Relaxed structures from a DFT study of interstitial H in amorphous In-Ga-Zn oxide (In:Ga:Zn = 2:3:1)

They can include metastable forms and reference structures, such as a clean host or a free molecule. Learned potentials proposed many of the starting structures, and made any amorphous part.

A periodic cell (Ga36HIn24O102Zn12, charge +1), relaxed in r2SCAN:
175
Lattice="12.983 0 0 0 12.983 0 0 0 12.983" pbc="T T T"
O 8.675 10.108 0.011
O 0.202 4.25 0.081
Ga 8.889 4.359 0.101
O 2.831 11.65 0.055
In 2.106 9.665 0.202
Ga 4.775 12.124 0.156
O 5.304 9.989 0.529
O 6.57 12.316 0.515
Ga 9.718 8.717 0.551
In 7.597 1.068 0.796
Ga 6.224 6.273 0.823
Ga 4.972 3.326 0.912
Ga 11.955 5.283 0.995
Zn 7.175 10.576 1.006
Zn 12.068 10.973 1.011
O 0.126 12.581 0.978
Zn 1.885 3.553 1.061
O 12.623 7.029 1.095
O 4.193 0.472 1.371
O 11.652 2.407 1.437
O 8.748 3.026 1.387
O 11.099 9.484 1.542
In 2.14 12.963 1.539
O 5.821 4.781 1.789
O 3.084 8.873 1.858
O 0.645 9.833 1.927
O 9.351 0.197 1.953
In 2.15 6.905 1.97
O 6.279 7.641 1.992
O 9.065 7.871 2.043
Ga 4.895 8.849 2.01
Ga 10.098 1.897 2.139
O 1.637 1.899 2.188
O 1.645 4.931 2.394
Ga 12.304 8.337 2.42
O 4.229 2.921 2.543
O 6.79 1.664 2.725
Ga 12.851 2.036 2.723
O 11.63 5.142 2.804
H 12.37 12.762 2.793
Ga 5.043 1.14 2.891
O 7.767 10.64 2.896
O 3.729 6.627 3.302
Ga 9.074 11.954 3.306
In 7.772 3.394 3.418
O 0.752 7.596 3.438
Ga 9.4 9.053 3.44
O 2.407 11.859 3.372
O 12.232 0.434 3.499
O 8.401 5.361 3.538
Ga 1.538 10.205 3.51
Ga 0.291 4.846 3.618
In 4.64 4.783 3.622
Zn 7.22 6.931 3.566
O 5.325 12.222 3.729
O 5.19 9.351 3.768
O 9.709 2.427 3.861
O 10.203 10.651 3.934
In 10.218 6.182 4
O 11.092 8.121 3.955
O 0.284 3.103 4.143
Ga 6.324 10.749 4.07
Zn 2.29 2.421 4.207
O 3.986 1.221 4.488
Ga 3.705 12.346 4.62
O 8.324 8.136 4.701
O 0.22 10.841 4.739
O 6.212 3.811 4.835
O 8.517 12.871 4.806
In 4.158 7.892 4.946
O 2.355 9.186 4.876
O 5.801 6.412 4.966
O 3.393 3.869 5.133
O 0.621 5.627 5.247
Ga 1.103 7.506 5.25
Ga 9.693 1.242 5.264
Zn 11.529 9.911 5.283
In 0.026 12.859 5.448
O 1.508 1.268 5.687
O 10.877 5.22 5.718
O 6.903 10.641 5.814
In 5.152 2.313 5.981
O 11.098 0.42 6.119
O 2.641 6.913 6.216
O 0.015 8.575 6.335
O 3.42 11.691 6.3
Ga 7.51 12.294 6.321
O 8.923 2.466 6.392
Ga 2.769 5.066 6.379
Ga 6.269 5.203 6.395
In 7.105 8.423 6.369
O 6.454 0.793 6.607
Ga 12.649 4.781 6.602
In 1.616 10.243 6.609
Ga 10.054 3.878 6.683
O 5.03 8.565 6.783
O 10.623 10.594 6.952
O 11.767 3.235 7.108
O 0.431 11.78 7.248
Ga 1.829 2.172 7.262
O 1.522 4.043 7.321
O 7.296 6.499 7.284
O 3.669 1.715 7.429
O 6.264 3.51 7.44
O 4.396 5.386 7.366
Ga 10.573 12.346 7.596
O 8.727 12.675 7.676
Ga 3.822 12.876 7.771
O 12.771 6.111 7.908
O 10.39 7.886 7.944
Ga 12.221 7.858 7.874
Zn 4.574 10.195 7.904
In 7.811 1.712 8.055
O 9.28 4.634 8.086
O 7.968 9.223 8.127
O 2.745 9.339 8.132
Zn 9.068 6.499 8.187
Ga 9.77 9.6 8.221
In 4.021 7.379 8.345
O 5.306 11.927 8.374
O 0.846 1.497 8.642
In 11.788 2.117 8.875
Ga 0.702 12.608 8.881
In 5.032 4.157 9.034
O 2.611 12.31 8.99
O 11.643 12.965 8.962
O 12.753 9.057 9.169
O 9.636 2.069 9.315
O 5.23 9.056 9.452
In 0.658 5.379 9.627
O 2.301 7.012 9.722
Ga 7.059 9.43 9.683
O 6.819 1.115 9.799
Zn 8.846 4.082 9.822
O 4.923 6.129 9.935
O 10.005 10.377 9.858
In 1.71 9.021 9.955
Ga 6.036 12.451 10.011
O 12.427 3.722 10.086
O 6.848 4.178 10.19
O 4.339 2.648 10.297
O 9.08 6.154 10.264
O 7.242 11.107 10.442
O 2.271 4.491 10.559
O 0.77 11.807 10.603
In 6.956 6.206 10.83
O 12.31 6.471 10.861
In 11.707 9.736 10.901
Zn 2.87 11.796 10.866
Zn 6.208 2.451 11.039
Ga 9.737 1.706 11.14
O 7.113 8.274 11.128
Ga 2.841 2.892 11.287
Ga 10.525 6.484 11.348
O 3.199 9.648 11.319
O 4.703 12.39 11.291
O 11.587 1.626 11.491
In 3.354 6.029 11.48
In 9.098 11.442 11.493
O 9.128 3.354 11.601
Ga 12.819 3.043 11.742
In 5.124 8.885 11.662
O 0.537 9.204 11.845
O 1.376 1.932 11.893
In 12.711 12.943 11.947
O 8.823 0.449 12.045
O 10.533 8.225 11.957
O 11.236 11.396 12.149
Zn 0.297 7.289 12.282
O 5.036 6.889 12.507
O 7.611 5.649 12.794
O 2.17 7.085 12.843
O 6.199 2.416 12.918
O 3.479 3.834 12.867
O 10.421 5.43 12.952

A periodic cell (Ga36HIn24O102Zn12, charge +1), relaxed in HSE06:
175
Lattice="12.983 0 0 0 12.983 0 0 0 12.983" pbc="T T T"
O 0.179 4.22 0.089
Ga 8.879 4.355 0.105
O 2.846 11.647 0.062
Ga 4.775 12.14 0.148
In 2.118 9.672 0.203
O 5.322 9.973 0.524
O 6.566 12.323 0.491
Ga 9.722 8.756 0.552
In 7.593 1.062 0.79
Ga 6.202 6.256 0.825
Ga 4.969 3.304 0.918
Ga 11.946 5.266 0.99
Zn 7.182 10.591 0.998
Zn 12.098 10.959 1.001
O 0.148 12.577 0.963
Zn 1.884 3.555 1.056
O 12.591 7.013 1.093
O 4.193 0.461 1.384
O 8.743 3.023 1.389
O 11.634 2.381 1.466
O 11.116 9.483 1.546
In 2.148 12.955 1.543
O 5.807 4.765 1.786
O 3.104 8.847 1.819
O 0.666 9.835 1.916
O 9.334 0.195 1.974
In 2.162 6.906 1.974
O 6.251 7.604 2.007
O 9.018 7.923 2.011
Ga 4.906 8.844 2.003
O 1.636 1.888 2.168
Ga 10.079 1.89 2.159
O 1.63 4.945 2.378
Ga 12.29 8.314 2.413
O 4.229 2.912 2.552
O 6.785 1.663 2.704
Ga 12.861 2.021 2.72
O 11.635 5.109 2.797
H 12.391 12.756 2.794
Ga 5.046 1.133 2.9
O 7.728 10.671 2.895
O 3.72 6.609 3.306
Ga 9.056 11.936 3.312
In 7.76 3.393 3.401
O 0.758 7.627 3.421
Ga 9.39 9.011 3.45
O 2.393 11.867 3.379
O 12.255 0.422 3.499
O 8.412 5.355 3.529
Ga 1.518 10.213 3.515
Ga 0.297 4.83 3.61
In 4.646 4.775 3.623
Zn 7.217 6.92 3.577
O 5.307 12.218 3.745
O 5.177 9.342 3.764
O 9.675 2.423 3.874
O 11.06 8.056 3.926
O 10.17 10.615 3.937
In 10.241 6.112 4.008
O 0.312 3.092 4.128
Ga 6.302 10.743 4.074
Zn 2.314 2.425 4.198
O 4.008 1.225 4.503
Ga 3.689 12.358 4.625
O 8.271 8.162 4.702
O 0.202 10.846 4.734
O 6.223 3.789 4.812
O 8.531 12.861 4.816
In 4.146 7.882 4.937
O 2.346 9.202 4.873
O 5.774 6.381 4.959
O 3.411 3.883 5.137
O 0.555 5.647 5.226
Ga 1.083 7.504 5.232
Ga 9.691 1.24 5.273
Zn 11.514 9.94 5.289
In 0.037 12.858 5.447
O 1.516 1.255 5.669
O 10.861 5.199 5.741
O 6.883 10.656 5.819
In 5.179 2.316 5.99
O 11.104 0.403 6.099
O 2.62 6.905 6.162
O 0.012 8.574 6.334
O 3.415 11.692 6.3
Ga 7.513 12.297 6.316
O 8.955 2.44 6.442
Ga 2.788 5.075 6.383
Ga 6.266 5.222 6.388
In 7.097 8.445 6.382
O 6.494 0.817 6.626
Ga 12.658 4.782 6.611
In 1.617 10.232 6.606
Ga 10.06 3.868 6.724
O 5.022 8.556 6.774
O 10.63 10.589 6.969
O 11.775 3.242 7.13
Ga 1.839 2.172 7.233
O 0.449 11.774 7.238
O 1.524 4.039 7.273
O 7.305 6.516 7.255
O 3.673 1.706 7.405
O 6.227 3.571 7.413
O 4.365 5.44 7.399
Ga 10.593 12.343 7.585
O 8.743 12.648 7.671
Ga 3.814 12.878 7.765
O 12.788 6.111 7.921
Ga 12.229 7.858 7.875
Zn 4.564 10.202 7.894
O 10.401 7.89 7.957
In 7.867 1.648 8.088
O 9.288 4.641 8.11
O 7.973 9.22 8.137
O 2.736 9.339 8.132
Zn 9.064 6.504 8.191
Ga 9.774 9.596 8.234
In 4.033 7.402 8.366
O 5.299 11.939 8.372
O 0.853 1.496 8.605
In 11.809 2.115 8.875
Ga 0.714 12.615 8.868
O 11.659 12.975 8.939
In 5.053 4.206 9.03
O 2.614 12.312 8.985
O 12.762 9.037 9.188
O 9.658 2.06 9.333
O 5.228 9.074 9.449
In 0.635 5.393 9.656
O 2.314 7.03 9.726
Ga 7.051 9.444 9.684
O 6.818 1.118 9.801
Zn 8.842 4.094 9.841
O 4.936 6.156 9.949
O 10.019 10.376 9.865
In 1.717 9.022 9.96
Ga 6.033 12.454 10.006
O 12.445 3.709 10.084
O 6.848 4.203 10.192
O 4.337 2.711 10.273
O 9.071 6.17 10.282
O 7.256 11.123 10.421
O 2.247 4.531 10.593
O 0.783 11.842 10.6
In 6.959 6.217 10.85
O 12.297 6.464 10.889
In 11.709 9.717 10.905
Zn 2.867 11.818 10.867
Zn 6.191 2.472 11.028
O 7.092 8.283 11.119
Ga 9.76 1.714 11.158
Ga 2.85 2.928 11.282
O 3.202 9.634 11.325
O 4.703 12.4 11.285
Ga 10.513 6.492 11.37
O 11.606 1.617 11.499
In 3.349 6.061 11.472
In 9.111 11.451 11.478
O 9.134 3.352 11.609
Ga 12.844 3.029 11.733
In 5.121 8.881 11.668
O 0.549 9.213 11.845
O 1.401 1.944 11.862
In 12.706 12.928 11.948
O 8.849 0.446 12.048
O 10.533 8.234 11.965
O 11.254 11.38 12.138
Zn 0.295 7.302 12.301
O 5.029 6.893 12.506
O 7.59 5.635 12.799
O 6.192 2.401 12.912
O 3.486 3.814 12.875
O 2.16 7.061 12.853
O 10.405 5.427 12.961
O 8.688 10.142 12.98

A periodic cell (Ga36HIn24O102Zn12, charge +1), relaxed in r2SCAN:
175
Lattice="12.983 0 0 0 12.983 0 0 0 12.983" pbc="T T T"
O 6.335 2.414 0.014
O 3.469 3.728 0.015
O 2.869 11.656 0.038
Ga 8.887 4.494 0.086
O 12.918 4.052 0.218
In 2.093 9.692 0.22
Ga 4.868 12.099 0.165
Ga 9.9 8.911 0.548
O 5.337 10.015 0.547
O 6.643 12.328 0.567
Ga 6.142 6.225 0.821
In 7.798 1.031 0.887
Ga 11.88 5.434 0.87
Ga 4.995 3.204 0.974
Zn 7.254 10.583 1.014
O 0.242 12.844 0.956
Zn 1.776 3.451 1.061
O 12.629 7.088 1.175
O 4.287 0.46 1.381
O 11.174 1.766 1.376
H 10.496 0.986 1.543
O 8.963 3.414 1.554
O 11.211 9.75 1.588
In 2.275 12.922 1.583
O 5.824 4.717 1.82
O 9.405 0.041 1.876
O 3.08 8.856 1.865
O 0.713 9.996 1.933
In 2.077 6.834 1.984
O 6.295 7.617 1.955
O 9.24 7.954 1.987
Ga 4.899 8.823 1.983
Zn 12.161 11.396 1.973
Ga 12.736 1.302 2.346
O 1.584 1.835 2.283
O 1.456 4.837 2.412
Ga 12.306 8.485 2.427
O 4.247 2.827 2.63
Ga 10.599 3.117 2.573
O 11.31 4.996 2.624
O 6.86 1.672 2.716
Ga 5.171 1.019 2.931
O 7.865 10.554 2.907
O 3.71 6.56 3.216
In 7.688 3.486 3.349
Ga 9.17 11.963 3.297
O 12.212 12.842 3.34
O 0.84 7.835 3.438
Ga 9.361 9.113 3.42
O 2.491 11.812 3.397
O 12.325 2.81 3.484
Ga 0.036 4.49 3.484
Ga 1.68 10.075 3.513
In 4.622 4.744 3.64
O 8.304 5.446 3.623
Zn 7.11 6.968 3.59
O 5.408 12.128 3.703
O 5.276 9.252 3.753
Zn 2.521 2.275 4.039
O 9.571 2.634 4.004
In 10.091 6.315 4.04
O 11.14 8.133 3.956
O 10.22 10.639 4.018
Ga 6.404 10.652 4.046
O 4.099 1.097 4.528
Ga 3.802 12.217 4.647
O 8.344 8.112 4.682
O 0.315 10.685 4.748
O 6.196 3.786 4.849
O 8.515 12.891 4.763
In 4.107 7.838 4.921
O 2.585 9.284 4.912
O 0.354 5.449 5.023
O 5.712 6.363 4.957
O 3.388 3.792 5.133
Ga 9.686 1.272 5.225
Ga 0.933 7.288 5.182
Zn 11.576 9.848 5.276
In 0.029 12.803 5.266
O 1.327 1.48 5.44
O 10.757 5.238 5.694
O 6.931 10.616 5.808
O 11.107 0.409 6.019
In 5.177 2.272 6.019
O 2.512 6.773 6.01
O 0.029 8.472 6.296
Ga 7.542 12.286 6.278
Ga 2.8 4.997 6.394
Ga 6.265 5.179 6.371
In 7.108 8.423 6.367
O 3.479 11.665 6.351
O 8.922 2.381 6.486
O 6.481 0.763 6.646
Ga 9.972 3.865 6.646
Ga 12.568 4.781 6.59
In 1.603 10.182 6.559
O 5.028 8.526 6.759
O 10.699 10.553 6.944
O 11.706 3.228 7.046
Ga 1.752 2.161 7.108
O 0.539 11.851 7.134
O 1.46 4.042 7.248
O 7.299 6.481 7.231
O 3.582 1.678 7.355
O 6.211 3.543 7.434
O 4.336 5.432 7.415
Ga 10.611 12.327 7.492
O 8.758 12.597 7.654
Zn 4.573 10.212 7.814
Ga 3.781 12.874 7.814
O 12.793 6.113 7.864
O 10.403 7.879 7.904
Ga 12.228 7.864 7.871
In 7.873 1.599 8.12
O 9.305 4.641 8.098
Zn 9.076 6.502 8.139
O 7.987 9.197 8.116
O 2.754 9.319 8.104
Ga 9.793 9.597 8.21
In 4.088 7.418 8.396
O 5.272 11.938 8.406
O 0.822 1.492 8.525
In 11.775 2.107 8.824
Ga 0.673 12.607 8.827
O 11.648 12.951 8.871
In 5.073 4.187 9.066
O 12.779 9.076 9.134
O 2.58 12.338 9.062
O 9.648 2.079 9.357
O 5.24 9.092 9.42
In 0.689 5.405 9.602
O 2.322 7.027 9.711
Ga 7.073 9.456 9.664
O 6.79 1.132 9.818
Zn 8.892 4.09 9.833
O 9.998 10.352 9.842
In 1.736 9.051 9.933
O 12.476 3.732 10.004
O 4.955 6.153 9.978
Ga 6.03 12.459 10.017
O 6.9 4.187 10.193
O 9.092 6.252 10.218
O 4.387 2.713 10.361
O 7.253 11.128 10.42
O 0.66 11.752 10.551
O 2.24 4.542 10.682
In 6.997 6.235 10.793
O 12.333 6.442 10.876
In 11.801 9.95 10.858
Zn 2.883 11.794 10.9
Zn 6.274 2.472 11.11
O 7.103 8.296 11.109
Ga 9.789 1.759 11.193
Ga 2.889 2.94 11.349
Ga 10.529 6.654 11.273
O 3.221 9.632 11.335
O 4.731 12.383 11.317
O 11.646 1.625 11.386
In 3.327 6.124 11.488
In 9.102 11.491 11.464
O 9.22 3.43 11.638
Ga 12.844 3.055 11.656
In 5.155 8.922 11.67
O 0.589 9.244 11.801
O 1.405 2.009 11.928
O 8.798 0.514 12.014
O 10.746 8.346 11.981
In 12.656 12.894 11.961
O 11.14 11.508 12.077
Zn 0.214 7.406 12.281
O 4.937 6.959 12.583
O 7.517 5.662 12.753
O 10.356 5.643 12.873
O 2.065 7.034 12.879
O 8.67 10.083 12.906

A periodic cell (Ga36HIn24O102Zn12, charge +1), relaxed in HSE06:
175
Lattice="12.983 0 0 0 12.983 0 0 0 12.983" pbc="T T T"
O 3.509 3.745 0.052
Ga 8.867 4.501 0.08
O 2.881 11.642 0.066
O 12.89 4.052 0.247
In 2.103 9.674 0.227
Ga 4.839 12.098 0.155
O 6.618 12.293 0.515
Ga 9.89 8.94 0.554
O 5.328 9.977 0.553
In 7.764 0.972 0.845
Ga 6.121 6.216 0.829
Ga 11.846 5.43 0.878
O 0.252 12.85 0.938
Ga 5.027 3.189 0.987
Zn 7.229 10.554 1.002
Zn 1.791 3.444 1.063
O 12.573 7.084 1.164
O 4.288 0.458 1.389
O 11.158 1.747 1.404
H 10.476 0.977 1.567
O 9.001 3.485 1.577
O 11.223 9.748 1.583
In 2.279 12.92 1.585
O 5.866 4.699 1.831
O 9.373 0.045 1.876
O 3.074 8.897 1.915
O 0.721 9.989 1.921
In 2.099 6.842 2.007
O 6.306 7.601 1.957
O 9.212 7.985 1.969
Ga 4.894 8.789 1.995
Zn 12.198 11.383 1.984
Ga 12.746 1.297 2.339
O 1.593 1.824 2.28
O 1.468 4.849 2.413
Ga 12.289 8.469 2.418
O 4.268 2.828 2.643
Ga 10.615 3.11 2.589
O 11.307 4.996 2.643
O 6.863 1.671 2.652
Ga 5.191 1.007 2.93
O 7.841 10.564 2.899
O 3.772 6.567 3.156
In 7.721 3.474 3.298
Ga 9.144 11.952 3.284
O 12.246 12.834 3.329
O 0.824 7.83 3.414
Ga 9.345 9.1 3.419
O 2.49 11.818 3.395
O 12.343 2.815 3.465
Ga 0.042 4.496 3.466
Ga 1.714 10.058 3.483
In 4.644 4.74 3.641
Zn 7.131 6.976 3.585
O 5.404 12.11 3.692
O 8.311 5.439 3.755
O 5.294 9.214 3.764
O 11.116 8.101 3.949
Zn 2.572 2.263 4.035
O 9.579 2.623 4.013
Ga 6.393 10.634 4.046
O 10.204 10.628 3.996
In 10.12 6.272 4.106
O 4.153 1.096 4.539
Ga 3.804 12.222 4.634
O 8.298 8.162 4.676
O 0.322 10.658 4.726
O 6.283 3.732 4.795
O 8.515 12.887 4.758
O 5.684 6.298 4.942
In 4.106 7.815 4.918
O 2.604 9.285 4.898
O 0.256 5.466 5.006
Ga 9.692 1.257 5.227
O 3.452 3.802 5.156
Ga 0.892 7.266 5.15
In 0.049 12.77 5.242
Zn 11.571 9.848 5.255
O 1.361 1.418 5.402
O 10.734 5.224 5.774
O 6.904 10.641 5.813
O 2.496 6.723 5.855
O 11.121 0.371 5.983
In 5.198 2.301 6.039
Ga 6.516 5.143 6.184
O 0.042 8.451 6.294
O 3.499 11.649 6.331
Ga 7.532 12.305 6.264
Ga 2.765 4.988 6.398
In 7.096 8.45 6.368
O 8.949 2.331 6.528
In 1.609 10.16 6.53
Ga 12.579 4.752 6.612
O 6.532 0.815 6.684
Ga 9.974 3.827 6.704
O 5.024 8.487 6.766
O 10.711 10.522 6.94
Ga 1.757 2.126 7.059
O 11.692 3.218 7.104
O 1.391 3.977 7.109
O 7.423 6.483 7.074
O 0.547 11.821 7.113
O 3.584 1.658 7.322
O 6.047 3.748 7.341
Ga 10.658 12.298 7.464
O 8.793 12.536 7.63
O 3.935 5.492 7.711
Zn 4.563 10.213 7.793
Ga 3.79 12.866 7.782
O 12.835 6.099 7.886
O 10.432 7.866 7.916
Ga 12.255 7.852 7.874
O 9.221 4.601 8.108
Zn 9.119 6.475 8.112
O 7.984 9.17 8.121
O 2.73 9.306 8.103
In 7.989 1.47 8.183
Ga 9.79 9.574 8.199
O 5.282 11.95 8.387
O 0.845 1.473 8.493
In 4.026 7.462 8.456
Ga 0.702 12.598 8.802
O 11.679 12.942 8.844
In 11.825 2.095 8.857
O 2.597 12.297 9.011
In 5.029 4.31 9.059
O 12.771 9.072 9.146
O 9.697 2.055 9.392
O 5.226 9.133 9.421
In 0.68 5.451 9.668
Ga 7.056 9.476 9.655
O 6.794 1.131 9.82
O 2.272 7.094 9.808
O 9.978 10.326 9.829
Zn 8.85 4.081 9.854
In 1.718 9.111 9.95
O 12.533 3.722 10.025
O 4.972 6.255 10.048
Ga 6.007 12.466 10.011
O 6.865 4.231 10.164
O 9.086 6.252 10.214
O 4.372 2.806 10.332
O 7.254 11.151 10.39
O 0.735 11.831 10.565
O 2.214 4.623 10.784
In 7.007 6.261 10.799
O 12.311 6.456 10.913
In 11.751 9.887 10.857
Zn 2.858 11.841 10.896
Zn 6.238 2.516 11.071
O 7.079 8.319 11.101
Ga 9.825 1.764 11.23
Ga 10.508 6.652 11.285
O 4.706 12.402 11.306
O 11.68 1.625 11.412
Ga 2.92 3.019 11.378
O 3.216 9.626 11.35
In 9.094 11.486 11.439
In 3.306 6.211 11.523
O 9.188 3.414 11.65
Ga 12.88 3.059 11.685
In 5.144 8.919 11.674
O 0.57 9.288 11.802
O 8.832 0.499 12.011
O 1.46 2.077 11.977
O 10.707 8.343 11.985
O 11.136 11.489 12.013
In 12.639 12.861 11.962
Zn 0.198 7.449 12.305
O 7.487 5.658 12.744
O 4.893 6.996 12.652
O 10.335 5.635 12.867
O 2.053 7.127 12.93
O 8.678 10.119 12.904
O 6.336 2.399 12.968

A periodic cell (Ga36HIn24O102Zn12, charge +1), relaxed in r2SCAN:
175
Lattice="12.983 0 0 0 12.983 0 0 0 12.983" pbc="T T T"
O 10.417 5.534 0.005
O 8.735 10.252 0.033
O 2.903 11.656 0.014
O 0.165 4.262 0.062
Ga 8.957 4.375 0.101
In 2.327 9.586 0.102
Ga 4.746 12.265 0.076
O 5.364 9.864 0.525
O 6.523 12.312 0.476
Ga 9.996 9.08 0.583
In 7.58 1.069 0.759
Ga 6.269 6.224 0.828
Ga 4.966 3.345 0.915
Zn 1.824 3.482 1.045
Ga 11.964 5.318 0.984
Zn 7.154 10.563 0.958
O 0.16 12.38 1.114
O 12.664 7.068 1.161
O 4.166 0.532 1.357
O 11.674 2.329 1.433
O 8.757 3.04 1.367
H 0.521 10.852 1.357
O 11.428 9.789 1.594
In 2.153 12.899 1.569
O 0.976 10.024 1.694
O 5.885 4.741 1.829
O 9.282 0.225 1.919
O 3.156 8.791 1.861
In 2.099 6.893 1.963
O 6.37 7.573 2.015
O 9.315 8.065 1.96
Ga 4.962 8.756 2.002
Ga 10.097 1.9 2.135
O 1.604 1.834 2.224
O 1.544 4.926 2.364
O 4.192 2.936 2.533
Ga 12.176 8.342 2.45
Zn 11.825 11.506 2.603
O 6.774 1.661 2.693
Ga 12.797 1.8 2.759
O 11.57 5.161 2.782
Ga 5.031 1.152 2.882
O 7.711 10.63 2.897
O 3.67 6.576 3.311
Ga 8.922 12.027 3.274
In 7.753 3.413 3.363
O 0.816 8.023 3.397
Ga 9.32 9.136 3.441
O 2.393 11.808 3.416
O 11.992 0.316 3.498
O 8.411 5.383 3.516
Ga 1.587 10.071 3.483
Ga 0.198 4.708 3.584
In 4.632 4.758 3.628
Zn 7.178 6.877 3.632
O 5.298 12.201 3.703
O 9.667 2.444 3.844
O 5.222 9.263 3.772
O 10.186 10.772 3.796
In 10.21 6.197 4.042
O 11.064 8.16 4.023
O 0.223 2.998 4.136
Ga 6.263 10.723 4.076
Zn 2.274 2.383 4.168
O 12.977 10.791 4.313
O 4 1.215 4.481
Ga 3.685 12.347 4.615
O 8.307 8.152 4.669
O 6.23 3.785 4.828
O 8.484 12.901 4.818
O 5.762 6.362 4.971
In 4.135 7.855 4.95
O 2.408 9.245 4.963
O 3.408 3.824 5.139
O 0.444 5.715 5.11
Ga 9.721 1.248 5.233
Ga 1.078 7.517 5.205
Zn 11.576 9.797 5.312
In 12.942 12.8 5.317
O 1.51 1.158 5.608
O 10.84 5.226 5.753
O 6.883 10.639 5.809
In 5.146 2.296 5.989
O 11.089 0.437 6.143
O 2.591 6.851 6.126
O 0.055 8.61 6.322
O 3.472 11.667 6.293
Ga 7.486 12.294 6.323
O 8.946 2.442 6.404
Ga 2.811 5.033 6.39
Ga 6.3 5.164 6.383
In 7.095 8.412 6.353
O 6.453 0.797 6.634
Ga 12.665 4.8 6.578
Ga 10.06 3.86 6.711
In 1.759 10.249 6.706
O 5.037 8.524 6.771
O 10.592 10.565 6.857
O 11.777 3.261 7.133
O 0.413 11.713 7.106
Ga 1.79 2.115 7.16
O 1.484 3.997 7.178
O 7.34 6.474 7.222
O 3.63 1.674 7.411
O 6.245 3.514 7.433
O 4.379 5.397 7.404
Ga 10.547 12.31 7.545
O 8.708 12.628 7.686
O 10.446 7.845 7.848
Ga 3.786 12.844 7.767
O 12.855 6.11 7.907
Ga 12.28 7.851 7.863
Zn 4.665 10.157 7.921
In 7.857 1.693 8.062
O 9.251 4.608 8.101
O 7.996 9.178 8.08
Ga 9.801 9.544 8.148
Zn 9.11 6.481 8.161
O 2.842 9.268 8.161
In 4.091 7.358 8.402
O 5.285 11.923 8.371
O 0.846 1.431 8.561
Ga 0.632 12.549 8.829
In 11.82 2.07 8.858
O 2.535 12.145 8.892
O 11.65 12.885 8.899
In 5.069 4.161 9.059
O 12.807 9.095 9.112
O 9.693 2.032 9.333
O 5.339 8.994 9.421
In 0.641 5.373 9.692
O 2.349 6.991 9.744
Ga 7.159 9.403 9.673
O 6.835 1.112 9.777
O 9.951 10.252 9.803
Zn 8.939 4.076 9.856
O 4.989 6.115 9.98
In 1.762 8.988 9.952
Ga 6.028 12.463 9.983
O 12.488 3.651 10.102
O 6.924 4.149 10.182
O 4.372 2.66 10.316
O 9.146 6.206 10.26
O 7.208 11.095 10.43
O 2.321 4.501 10.517
O 0.758 11.904 10.632
In 7.03 6.183 10.817
In 11.767 9.822 10.836
Zn 2.816 11.856 10.84
O 12.315 6.498 10.89
Zn 6.242 2.439 11.03
O 7.211 8.255 11.124
Ga 9.822 1.697 11.17
O 3.333 9.639 11.238
O 4.656 12.52 11.216
Ga 2.89 2.942 11.32
Ga 10.529 6.6 11.403
In 9.077 11.482 11.398
O 11.663 1.526 11.519
In 3.376 6.019 11.523
O 9.316 3.39 11.611
In 5.23 8.841 11.645
Ga 12.845 2.971 11.774
O 0.636 9.256 11.766
O 8.776 0.496 12.005
O 10.716 8.332 12.034
O 11.092 11.413 11.962
O 1.48 2.023 12.051
In 12.612 12.753 12.151
Zn 0.253 7.413 12.306
O 5.056 6.878 12.553
O 7.617 5.588 12.769
O 2.158 7.126 12.833
O 6.166 2.409 12.907
O 3.498 3.941 12.887
